- K2FeGeTe4 (space group I-42m): r²SCAN+rVV10 computed occupied-unoccupied gap 0.118 eV
- Ge (space group P-3m1), Rh substituting for Ge, 1 in 36: r²SCAN computed occupied-unoccupied gap 0.000 eV